Calculated properties

## Ru-Ni-Cu-Al compound RuNiCuAl$_{2}$ in #107, (110) face, 8.4 Å thick
HISS results
theoretical E$_{gap}$: 0.00 eV

## Ag-Zn compound AgZn$_{4}$ in #87, (110) face, 8.7 Å thick
r²SCAN results
work function Φ: 4.23 eV

## Cu$_{2}$AgSn$_{3}$Sb$_{3}$ (copper silver tin antimonide) in #146
rVV10 results
heat of formation: 0.09 eV atom⁻¹

## scheelite-type PrAsO$_{4}$
HSE results
magnetic moment per atom: 0.33 μB/atom

## Pd$_{20}$Te$_{7}$ (palladium telluride) in #148, Cd substituting for Pd (CdPd) (site 3 of 4), site fraction 1/20
HSE results
DOS near E$_{F}$ (about ±0.4 eV): 0.331 states/eV per atom

## YScCr$_{2}$O$_{8}$ (yttrium scandium chromium oxide) in #119
DFT-LDA results
DOS near E$_{F}$ (about ±0.4 eV): 0.422 states/eV per atom
spin polarisation in the vicinity of the Fermi level: 81.12 %
maximum site-projected spin moment: 0.821 Bohr magnetons

## AgCuAl$_{2}$Te$_{4}$ (silver copper aluminum telluride) in #82, Bi substituting for Te (BiTe), site fraction 1/16
optB88-vdW results
remark: doubtful: it includes the strain energy of another functional's geometry
substitution energy: 1.58 eV

## BaMg$_{2}$S$_{3}$ (barium magnesium sulfide) in #71, (010) face, 5.2 Å thick
GGA-PBEsol results
theoretical E$_{g}$^dir: 2.788 eV

## ZrSbSe in #71
TASK results
DOS near E$_{F}$ (about ±0.2 eV): 0.175 states/eV per atom

## HfSe3, S substituting for Se (3-fold site) in a sheet, 1 in 48
HISS results
conduction band minimum below the vacuum level: 4.54 eV

## MgZn3Cd6S2Te8 in P1
HSE results
theoretical E$_{gap}$: 1.56 eV

## BaNi$_{2}$Si (barium nickel silicide) in #166
GGA-PBEsol results
heat of formation: -0.47 eV atom⁻¹

## YAu8Al2 in C2/m
PET-OMAD-S (machine-learned potential) results
heat of formation: -0.43 eV atom⁻¹

## FrYO$_{2}$ (francium yttrium oxide) in #194
r²SCAN results
conduction-band effective mass: 0.42 m_e

## HfZrSnS6 in R3, sheet, 1 layer
r2SCAN+D3(BJ)+SOC results
theoretical E$_{gap}$: 1.06 eV

## Au-Sn compound AuSn$_{4}$, (010) thin film, thickness ~12 Å, Ge replacing the outermost Sn atoms
GGA-PBEsol results
mean NN distance: 2.745 angstrom
vertical height h between the lowest and highest atoms: 8.128 angstrom
nearest-neighbour separation between a substitutional atom and the host film: 2.611 angstrom

## VCu$_{3}$Se$_{2}$Te$_{2}$ in #35, neutral vacant Cu site (Va$_{Cu}$) (site 1 of 2), 32-atom supercell
r²SCAN results
theoretical width of the largest electronic gap close to E$_{F}$: 0.673 eV
theoretical ε(lowest unoccupied) − ε(highest occupied): 0.000 eV

## La$_{2}$AsSe in #59, Sb substituting for As (SbAs), site fraction 1/8
HSE results
DOS near E$_{F}$ (about ±0.4 eV): 0.304 states/eV per atom

## Mn-Co compound MnCo$_{3}$ in #187, (11$\bar{2}$0) face, 6.1 Å thick
HSE results
DOS near E$_{F}$ (about ±0.2 eV): 0.211 states/eV per atom
spin polarisation in the vicinity of the Fermi level: -5.24 %

## AgHg$_{2}$AlSe$_{4}$ (silver mercury aluminum selenide) in #121
PET-OMat-S (machine-learned potential) results
volume per atom: 28.0 Å³ per atom

## Zr4Ti3N7 in P-1, Fe substituting for Ti (site 2 of 2), 1 in 6
r²SCAN results
substitution energy: 3.50 eV

## Y5RhAu4 in P4/mmm, (110) surface, 5.0 Å film
r²SCAN results
γ$_{surf}$: 1.05 J m-2

## Ca$_{2}$Ir$_{4}$InGe$_{3}$ (calcium iridium indium germanide) in #115
DFT-LDA results
DOS near E$_{F}$ (about ±0.4 eV): 0.430 states/eV per atom

## ScZn2Ga2 in I4/mmm, Al substituting for Ga, 1 in 10
GGA-PBEsol results
DOS near E$_{F}$ (about ±0.4 eV): 0.265 states/eV per atom